Computed values

At the r2SCAN level, LaPt$_3$Si$_2$ (C2/m, no. 12) shows a states at the Fermi level per eV per atom of its element (La 5d) of 0.62, a states at the Fermi level per eV per atom of its element (La 4f) of 0.072, a states at the Fermi level per eV per atom of its element (Pt 5d) of 0.30 and a states at the Fermi level per eV per atom of its element (Si 3p) of 0.35.

At the r2SCAN level, Sr$_4$GaSn (C2/c, no. 15) shows a states at the Fermi level per eV per atom of its element (Sr 4d) of 0.28, a states at the Fermi level per eV per atom of its element (Ga 4s) of 0.025, a states at the Fermi level per eV per atom of its element (Ga 4p) of 0.37, a states at the Fermi level per eV per atom of its element (Sn 5s) of 0.018 and a states at the Fermi level per eV per atom of its element (Sn 5p) of 0.12.

At the r2SCAN level, MgHf$_5$Co$_6$ (Immm, no. 71) shows a states at the Fermi level per eV per atom of its element (Hf 5d) of 0.34 and a states at the Fermi level per eV per atom of its element (Co 3d) of 0.15.

According to r2SCAN, Ni$_3$Se$_8$ (R-3, no. 148) has a states at the Fermi level per eV per atom of its element (Ni 3d) of 0.38 and a states at the Fermi level per eV per atom of its element (Se 4p) of 0.36.